| crystal | space group | case | theory | remark | result |
|---|---|---|---|---|---|
| NNa₃O₃ | I4cm, no. 108 | F on the O site (2-fold site), x_F = 8.33% | DFT-PBEsol | - | ⟨dNN⟩ at the dopant site 2.219 Å; relative change in mean atomic volume 2.361 % |
| Br₃Cs₂I₃Sn | Fmm2, no. 42 | S on the I site (site 2 of 2), x_S = 8.33% | DFT-PBE | - | ⟨dNN⟩ at the dopant site 2.456 Å; relative change in mean atomic volume 0.169 % |
| HNa₂O₄P | P2₁, no. 4 | Cl on the O site (site 4 of 4), sublattice concentration 1/16 | DFT (r2SCAN) | doubtful: a label or description may not fit the structure that was computed | ⟨dNN⟩ at the dopant site 2.571 Å |
| CuCNSe | R3m | Cl substituting for Se, 1 in 8 | DFT-PBEsol | - | ⟨dNN⟩ at the dopant site 1.602 Å; relative change in mean atomic volume 4.152 % |
| Br₆K₂Os | Fm3̄m, no. 225 | Cl on the Br site, sublattice concentration 1/24 | DFT (r2SCAN) | - | ⟨dNN⟩ at the dopant site 2.318 Å; relative change in mean atomic volume 0.137 % |
| C₃Ge₂Si₅ | Cm, no. 8 | Ga on the Si site (site 5 of 5), x_Ga = 20% | DFT (r2SCAN) | doubtful | ⟨dNN⟩ at the dopant site 1.995 Å |
| Cs₂F₆Ti | P3̄m1, no. 164 | O on the F site, x_O = 8.33% | DFT-PBEsol | - | ⟨dNN⟩ at the dopant site 1.906 Å; relative change in mean atomic volume 0.713 % |
| AlBaHSi | P3m1, no. 156 | Ge on the Al site, biaxially strained by +0.5% in the ordered crystal's own (0001) plane, 1 out of 9 | DFT-PBE | doubtful | ⟨dNN⟩ at the dopant site 1.701 Å |
| CLi | Immm, no. 71 | Ga on the C site, sublattice concentration 1/16 | DFT-PBE | doubtful | ⟨dNN⟩ at the dopant site 1.796 Å |
| ordered Sn₀.₅Si₀.₅O₂ | P2, no. 3 | N on the O site (site 2 of 6), x_N = 8.33% | DFT-PBE | - | ⟨dNN⟩ at the dopant site 1.803 Å; relative change in mean atomic volume 0.559 % |